Computed values

When a T-phase (P42/nmc) HfO2 (101) film with 6 layers of metal ions and vacuum on both sides (indexed on a 3.6 × 3.6 × 5.2 Å cell, with 2 H2O taken up on each face, doped with 1 La for Hf and 1 interstitial H per 45 Å² cell, dopants in the middle layers) is calculated with LDA on r2SCAN+rVV10 geometries (remark: not checked against measurements), the solution energy relative to hexagonal La2O3, H2O and monoclinic HfO2 is -0.038 eV per La.
We ran one-shot HSE06 on r2SCAN+rVV10 orbitals and geometries on a free-standing (111) slab of polar orthorhombic (Pca21) Hf0.5Zr0.5O2 with 6 cation layers (polar axis c, Hf and Zr in alternating planes, 1×2 cell, with 2 OH⁻ on the positive face and 2 H⁺ on the negative face, doped with 2 La for Hf and 1 O vacancy per 91 Å² cell, dopants in the outermost cation layer at the negative face) (remark: not checked against measurements; includes a lasting rearrangement of the host) and found that its La dopant formation energy with hexagonal La2O3 as source and monoclinic HfO2 as sink is -1.121 eV per La.